We ran rev-vdW-DF2 on atomic Cl on mixed-terminated (Al/Ni) NiAl(110) precovered with 7.5 CH3 species per nm² (cell cross-section 0.94 nm^2) (remark: the layer has a lower arrangement that the search missed) and found that its net Bader charge on the adsorbate is -0.79 e, its work function change on adsorption is 0.41 eV and its highest harmonic wavenumber of the adsorbate is 239 cm-1. We ran HSE06-D3(BJ)//r²SCAN+rVV10 with a ωB97M-V cluster correction on the reaction Mg-O-H* + SiCl4 → Mg-O-SiCl3* + HCl (next cycle's ligand exchange; following O-H* + MgCp2 → O-Mg(C5H5)* + CpH and then O-Mg(C5H5)* + H2O → O-Mg(OH)* + CpH; the grafted Mg is bonded to two O and one OH of the surface) on α-cristobalite SiO2(101) with 4.9 single silanols per nm² (1.63 nm² cell) (remark: not checked against measurements; the starting surface has a lower form) and found that its adsorption energy before reaction (negative if bound) is -1.57 eV, its reaction energy (from the separated reactants to the separated products) is -0.81 eV, its reaction energy (from the separated reactants to the adsorbed products, before desorption) is -1.21 eV and its desorption energy of the gaseous product is 0.40 eV. When a freestanding (001)-oriented Hf0.5Zr0.5O2 thin film 6 cation layers thick, cut from the ferroelectric orthorhombic Pca2_1 phase (P ∥ c, Hf/Zr layer-ordered, 1×2 supercell, passivated by 2 OH⁻ on the +P face and 2 H⁺ on the −P face, 1 Zn_Hf + 1 V_O per 53 Å², dopants in the top cation layer of the +P face) is calculated with PBEsol on r²SCAN+rVV10 geometries (remark: not checked against measurements; the doped film is only metastable), the solution energy (taking up wurtzite ZnO and giving off monoclinic HfO2) is 0.363 eV per Zn. When one He atom in glassy Hf2Si2O5N2 (at one cell's bottleneck, in a ring of 2 Hf, 2 Si, 2 N and 2 O atoms, centred 1.84 Å from the nearest atom of the undisturbed glass, closest contact He to O 2.06 Å) is calculated with PBE0-D3(BJ) on r²SCAN+rVV10 geometries (remark: not checked against measurements; a learned potential made the glass), the barrier to permeation (highest point of the easiest path through the glass, relative to the free gas) is 1.65 eV. We ran r²SCAN + Landauer transport on Cl solute at the Σ5 (310)[001] STGB in bcc W (occupying W lattice sites, 6.3 solutes per nm²) (remark: this method missed its lab check on pure metals' clean boundaries; the solute changed the boundary's structure; may not be converged) and found that its specific resistance added to the clean boundary's is 1.12 fΩ m², its specific resistance is 2.25 fΩ m², its mean electron reflection probability is 66.2 % and its Landauer conductance per area is 0.2941 ×10¹⁵ S/m². When the reaction HCl(g) → HCl(surface, split or whole) on H-terminated Ge(110) (one H per top Ge atom) with 2.9 HCl per nm² adsorbed (1.36 nm^2 surface supercell) is calculated with (RPA+rSE)@PBEsol//r²SCAN+rVV10 (remark: r2SCAN+rVV10 missed its lab check on metals; a rebuilt layer, which a real surface needn't reach), the mean reaction energy (from zero up to this coverage) is -0.34 eV. We ran r²SCAN+rVV10 on the band of the bend of OH bonded to two Al (the 2nd highest in wavenumber of 4 such; one mode per cell) at the reacting site after the step O-SiMe3* + ZnEt2 → O-ZnEt* + SiMe3Et (earlier: SiMe3(NMe2) binds at O-H and loses NMe2 as HNMe2) on hydroxylated α-Al2O3(0001) (15.3 bridging OH/nm²) (supercell cross-section 1.4 nm²) (remark: such values missed their lab check in r2SCAN+rVV10; the product may have lower forms) and found that its harmonic wavenumber is 950 cm-1. We ran rev-vdW-DF2 on the reaction Ti(C6H6)2(g) + 14 H2(g) + 2 SiH4(g) → TiSi2(s) + 12 CH4(g) (remark: this method missed its lab check, putting depositions too far uphill) and found that its electronic reaction energy is -14.69 eV, its reaction free energy with each gas at 1 bar (200 °C) is -9.66 eV, its reaction free energy with each gas at 1 bar (300 °C) is -9.17 eV and its reaction free energy with each gas at 1 bar (400 °C) is -8.62 eV. We ran RPBE//r²SCAN+rVV10 on the reaction O-H* + Ta(NMe2)5 → O-Ta(NMe2)4* + HNMe2 (first ligand exchange) on (-111) surface of monoclinic ZrO2, hydroxylated with 4.5 bridging OH per nm² (slab area 1.33 nm² per cell) (remark: not checked against measurements) and found that its reaction energy (from the separated reactants to the separated products) is -0.09 eV, its reaction energy (from the separated reactants to the separated products, at the best site found) is 0.15 eV, its reaction energy (from the separated reactants to the adsorbed products, before desorption) is 0.35 eV and its desorption energy of the gaseous product is -0.44 eV. We ran G0W0@ωB97X-D3(BJ)//ωB97X-D3(BJ) on gaseous GaMe2(SiMe3) (name: dimethyl(trimethylsilyl)gallium) (remark: not checked against measurements) and found that its binding energy of occupied level 2 (counted from the highest, with levels of like energy grouped) is 9.6 eV, its binding energy of occupied level 3 (counted from the highest, with levels of like energy grouped) is 10.8 eV, its binding energy of occupied level 4 (counted from the highest, with levels of like energy grouped) is 13.2 eV, its binding energy of occupied level 5 (counted from the highest, with levels of like energy grouped) is 13.5 eV, its binding energy of occupied level 6 (counted from the highest, with levels of like energy grouped) is 13.8 eV and its binding energy of occupied level 7 (counted from the highest, with levels of like energy grouped) is 14.2 eV. We ran DFT-HSE06 on Hf_Mg in magnesium oxide (MgO) (charge 0, spin 1, about C2h symmetry, nucleus: O with 5 Mg at 2.04 to 2.13 Å and 1 Hf at 2.19 Å, 2.19 Å from the atom with the most spin, mean of 2 alike) and found that its net p spin on the atom (in its PAW sphere) is 0.018 electrons. When an ordered monolayer of the phosphonic acid C18H39O3P (R-PO(OH)2 → RPO3H* + ½ H2, R = octadecyl) on bare WC(0001), ending in W (Γ = 4.55 molecules nm⁻², 1/cell) is calculated with optB88-vdW on rev-vdW-DF2 geometries (remark: this kind of calculation missed its lab check; such changes were mostly too negative; noisy by about 0.05 eV), the change in work function on coating is -2.86 eV. We ran DFT-HSE06 on Fe_Zr in orthorhombic lead zirconate (remark: less sure for a partly filled d or f shell; a charge may not be stable; the host's gap is unsure; this method missed its lab check) and found that its transition level above valence band (+3/-1) is 0.27 eV, its transition level below conduction band (+3/-1) is 3.66 eV, its transition level above valence band (-2/-4) is 3.78 eV and its transition level below conduction band (-2/-4) is 0.14 eV. When Si3H8* → SiH3SiH2SiH2* + H* on Co/Si-terminated CoSi(100) with 0.6 iPr-dad per nm² (1.56 nm² cell, iPr-dad: 1,4-diisopropyl-1,4-diazabutadiene) is calculated with optB88-vdW//rev-vdW-DF2 (remark: the same calculation in rev-vdW-DF2 missed its lab check on clean surfaces' barriers), the energy of the transition state relative to the gas-phase reactant is -2.97 eV. We ran LC-ωPBE-D3(BJ)/SMD//B3LYP-D4 on H2F3⁻ attack in water that cleaves the Si–O bond of Si(OH)3-OGe(OH)3 (a molecular model of SiGe oxide) (3 additional explicit H₂O, etchant at 1 mol L⁻¹, associative reaction path) (remark: this method missed its lab check) and found that its Gibbs energy of the reactant complex relative to the separated reactants (25 °C) is 2.9 kJ/mol, its Gibbs energy of the first transition state relative to the separated reactants (Si-F forms, 25 °C) is 46.1 kJ/mol, its Gibbs energy of the first intermediate relative to the separated reactants (adduct, 25 °C) is 27.4 kJ/mol, its Gibbs energy of the second intermediate relative to the separated reactants (adduct, 25 °C) is 23.7 kJ/mol and its Gibbs energy of the product complex relative to the separated reactants (25 °C) is -1.3 kJ/mol. When Si on Ge's site in free-standing monolayer GeSe (puckered) is calculated with rev-vdW-DF2 (remark: an unsure charge correction; such values missed their lab check), the transition level above valence band (0/-2) is 1.53 eV, the transition level below conduction band (0/-2) is -0.34 eV and the transition level relative to the vacuum level (0/-2) is -3.18 eV. We ran r²SCAN ΔSCF on r²SCAN+rVV10 geometries on a surface Hf atom (bonded to 5 O, and to 2 Cl of the adsorbate; 0.8 Å below the adsorbate-free surface's top heavy atom) beside intact adsorbed TaCl5 on bare monoclinic-phase HfO2 (001) substrate (θ = 0.95 nm⁻²) (remark: its lab check passed, but had no case like this; the surface is metastable, as it has a lower form; at best metastable, as a reacted form is lower; less sure for a transition metal in a compound) and found that its core-level Hf 4f7/2 binding-energy shift (relative to the substrate's own line) is 0.21 eV, its initial-state part of the Hf 4f7/2 shift (relative to the substrate's own line) is 0.16 eV and its final-state (screening) part of the Hf 4f7/2 shift (relative to the substrate's own line) is 0.05 eV. When a PKA on the N sublattice of gallium nitride (GaN) in No. 186 (wurtzite, PKA bonded to 4 Ga, 192-atom supercell at 0 K, recoil direction [0.45 -1 0.55 0.56], 32° from the direction to a bonded neighbor, impact parameter 1.0 Å with the Ga atom 1.6 Å ahead, single trajectory at a PKA energy of 15.7 eV) is calculated with HSE06 on r²SCAN geometries (remark: not checked against measurements), the energy stored in the relaxed damage is 7.42 eV. We ran RPBE on rescaled rev-vdW-DF2 geometries on subsurface interstitial N under the stepped Ir(211) surface (the most weakly bound atom of an adsorbed layer of 5.5 N atoms/nm² (4 per cell), with the others left on the surface, most stable site up to 2.15 Å deep) (remark: the same calculation in rev-vdW-DF2 missed its lab check on pure metals; reference state: metastable, as a structure with two adatoms bonded lies lower) and found that its energy relative to N on the surface is 1.82 eV. When brittle cleavage along a (100) sheet of Pd solutes occupying Cu lattice sites in copper (Cu) in No. 225 (3.92 Pd atoms/nm² (1 per 4 primitive surface cells), charge-neutral supercell, cleaved between atomic layers 1.79 Å apart) is calculated with r²SCAN+rVV10 on r²SCAN geometries (remark: the same calculation in r2SCAN missed its lab check), the change in the relaxed work of separation per Pd atom (its segregation energy from the crystal to the new surface, negative if it embrittles) is -0.09 eV and the relative change in the relaxed work of separation (from the pure crystal's) is -1.4 %. When Ru segregant at the N-terminated Ir(111)/TiN(111) coincidence interface (one impurity atom per 1.02 nm², near-coincidence match of 16:13 surface cells, in-plane rotation 13.9°, misfit accommodated by straining TiN 0.8% and 0.8%) is calculated with DFT-r2SCAN (remark: this method missed its lab check; an idealized interface, with no sites tried inside the TiN), the Rice-Wang change in the work of separation per solute atom (negative if embrittling) (solute on the Ir fracture surface) is -1.11 eV and the change in the work of separation per area (solute on the Ir fracture surface) is -0.17 J/m². We ran rev-vdW-DF2 on r²SCAN+rVV10 geometries on one HCl molecule on free-standing monolayer h-BN with a ten-atom hole (two fused rings) whose 8 rim atoms each carry one H (the relaxed defect's two sides differ, and one is called the upper) (remark: r2SCAN+rVV10 missed its lab check on the few such cases measured; partly strain, at r2SCAN+rVV10's lattice constant) and found that its barrier to pass through the sheet from its deepest physisorption well is 0.36 eV. We ran DD-PBE0 on HSE06 geometries on the (La_Hf–N_O) defect complex in ordered Hf0.5Zr0.5O2 in No. 7 (polar orthorhombic phase, Hf and Zr in alternate (001) planes, charge +1, spin 1/2, on the O site with 2 Hf and 2 Zr at a mean 2.19 Å, about C1 symmetry, nucleus: Zr with 7 O at 2.00 to 2.38 Å and 1 N at 2.15 Å, 2.15 Å from the atom with the most spin) (remark: this charge is never the stable one; the isotropic part lacks core polarization) and found that its axial ⁹¹Zr hyperfine coupling b (A∥ = a + 2b) is -0.48 MHz. We ran RPBE + harmonic transition-state theory on rescaled r²SCAN geometries and vibrations on migration of the phosphorus interstitial in titanium (Ti) in No. 194 (fastest diffusion direction, in the (001) plane, p(PH3) = p(H2) = 1 bar, assuming a dilute solution and no compound formation) (remark: not checked against measurements; reaching this path from the most stable site may cost more; beyond the dilute limit, so only a formal value) and found that its log10 of the permeability in atoms/(m s) (100 °C) is 25.1, its log10 of the permeability in atoms/(m s) (400 °C) is 24.4 and its log10 of the permeability in atoms/(m s) (800 °C) is 24.3. We ran PBEsol on r²SCAN geometries on Ag substituting for Ru in amorphous Ru46W28N26 (site average) (remark: not checked against measurements; a learned potential made the glass; only 2 sites gave a value) and found that its substitution energy (against bulk Ag and bulk Ru) is 1.07 eV. We ran DFT-HSE06 on Hg_Si in beta-silicon nitride (charge -1, spin 1/2, about Cs symmetry, nucleus: N with 2 Si at 1.66 Å and 1 Hg at 2.07 Å, 3.19 Å from the atom with the most spin) and found that its principal ¹⁴N hyperfine value (smallest in size) is 8.61 MHz, its principal ¹⁴N hyperfine value (middle in size) is 8.76 MHz, its principal ¹⁴N hyperfine value (largest in size) is 24.3 MHz and its core-polarization part of the isotropic ¹⁴N hyperfine coupling is -4.88 MHz. When the etch step (*Ge)2(*SiH)Ge• + ClF3(g) → (*Ge)2(*SiH)GeF + ClF2(g) (the dangling bond taking F from ClF3) on Si0.5Ge0.5(100)-(2×1), with one H on each dimer atom (1.22 nm² cell) is calculated with r²SCAN+rVV10 (remark: a structure isn't fully relaxed; one random arrangement of the alloy; other bonds change too), the zero-point correction to the reaction energy (from the separated reactants to the separated products) is -0.04 eV. We ran r²SCAN+rVV10 on rescaled PBEsol geometries on atomic N_ads on the (111) face of cobalt (Co) in No. 225 (N in a mid-terrace hcp site on unreconstructed vicinal (332), coordinated to 3 terrace Co, close-packed B-type steps (triangular microfacet), terrace width 11.3 Å, one N per 7.3 Å of step) and found that its magnetic moment of N is 0.1 μB. We ran DFT-PBEsol on a single Mn adatom at a B step (with a triangular microfacet) of Pd(111) and found that its distance to the nearest Pd atom (at the step's foot) is 2.47 Å, its Bader charge (at the step's foot) is 0.75 e and its magnitude of its Hirshfeld spin moment (at the step's foot) is 4.29 μB. We ran HSE06 on r²SCAN geometries on an In atom (bonded to 6 O; 3.14 Å from the defect) at an O vacancy holding one H (charge +1; as H on metal; the missing O was bonded to 2 In and 2 Zn; nearest metals Zn at 1.8 Å, In at 2.0 Å, In at 2.5 Å, Zn at 2.7 Å and In at 3.5 Å) in amorphous In-Ga-Zn oxide (In:Ga:Zn = 2:1:3) (remark: such values missed their lab check, which had only other elements; a learned potential made the glass; the sign means little, as η is near 1) and found that its quadrupole coupling C_Q of ¹¹⁵In is -125 MHz. We ran ωB97M-V/SMD//B3LYP-D4 on the cleavage of the Si–O bond by aqueous HF2⁻ in the SiF3-OSiH3 cluster model of SiO2 (no additional explicit H2O molecules, 1 mol/L etchant, associative route) (remark: this method missed its lab check; no saddle was found, so a constrained structure stands in for it; with so few waters the separated reactants lie too high, so the etchant seems too reactive) and found that its electronic energy of the first transition state relative to the separated reactants (Si-F forms) is -19.0 kJ/mol. When brittle cleavage parallel to the (10-10) crystallographic plane of zirconium (Zr) in No. 194 (bulk interplanar distance at the cut d = 1.87 Å) is calculated with RPBE on rescaled r²SCAN geometries (remark: not checked against measurements), the relaxed work of separation (both faces together, in the 1×1 cell) is 3.12 J/m², the rigid work of separation (both faces together, unrelaxed) is 3.17 J/m² and the peak traction (in rigid separation, estimated at r2SCAN's peak opening) is 15.4 GPa.